Calculated properties

PBEsol gives cubic perovskite lanthanum cobaltate (at 5 GPa) (remark: doubtful) a total magnetic moment per atom of 0.3 Bohr magnetons per atom. When LaCoO3 (perovskite, pseudocubic) is measured, the saturation moment per atom is 0.7 μB (10 K, per Co, at 25 kOe in plane; epitaxial film, tensile-strained on SrTiO3/Si(100), SQUID magnetometry).

PBEsol predicts that ZnMgPI in P3m1, #156 has a compression modulus of 31 GPa.

PBE gives ordered Si₀.₅Ge₀.₅ in P2₁/m, #11 (+1.2% biaxial strain in the (001) plane) a maximum first-shell bond length around silicon of 2.453 Å and a strain perpendicular to the (001) plane of -0.500 %.

PBEsol predicts that CuPt-type GaAs₀.₅Sb₀.₅ has an average volume per atom of 26 A^3/atom.

PET-OMat-S (machine-learned potential) gives K2TaNbO6 in Fm-3m an average volume per atom of 13 A^3/atom.

r2SCAN predicts that Nb₈CN₇ in C2/m, #12 (-1% uniaxial strain along [100]) has an average volume per atom of 11 A^3/atom.

RPBE predicts that ordered NiGe₀.₅Si₀.₅ in Pmc2₁, #26 (-1.5% biaxial strain in the (100) plane) has a density of states N(E) averaged over approximately E_F ± 0.2 eV of 0.283 states/eV per atom.

PBEsol predicts that LuTlTe₂ in R3̄m, #166 (on the lattice of TlSbTe2) (remark: without LO-TO splitting) has a highest optical phonon frequency at Γ of 130 cm^-1.

MACE-MPA-0 (machine-learned potential) gives VNb₄Si in P4/mcc, #124 a softest optical mode frequency at q = 0 (negative if unstable) of 20.85 cm^-1.

r2SCAN predicts that InCu in Pm3̄m, #221 has a volumetric mass density of 8.697 g/cm3, a mean NN distance of 2.807 Å, a unit cell dimension a of 3.241 Å and a minimum nearest-neighbour distance for Cu of 2.807 Å.

PET-OMat-S (machine-learned potential) predicts that ordered Mg₀.₇₅Zn₀.₂₅O in Pmm2, #25 (-1.5% biaxial strain in the (010) plane) has an average volume per atom of 11 A^3/atom.

LAK gives Al₃VN in Pm3̄m, #221 a density of states N(E) averaged over approximately E_F ± 0.2 eV of 0.694 states/eV per atom, a spin polarisation near the Fermi level of -97.81 % and a highest spin moment of any atom of 1.137 Bohr magnetons.